## FeIn$_{3}$ (space group P4$_{2}$/mnm)
DFT (r2SCAN) results
magnetic moment per atom: 0.50 μB/atom

## Ca$_{2}$FeNb$_{2}$O$_{8}$ (space group C2/c)
r2SCAN+U results
magnetic moment per atom: 0.31 μB/atom